alpha-AlF$_{3}$(11$\bar{2}$0), ligand transfer F* + SiCl4 → Cl* + SiFCl3, which hands Cl to a top Al atom (originally bonded to 5 F), 1.39 nm^2 surface supercell
functional: r²SCAN+rVV10
transition-state Bader charge of the reacting Al atom: 2.63 e
transition-state Bader charge of the reacting F atom: -0.91 e
transition-state Bader charge of the reacting Si atom: 3.05 e
transition-state Bader charge of the reacting Cl atom: -0.73 e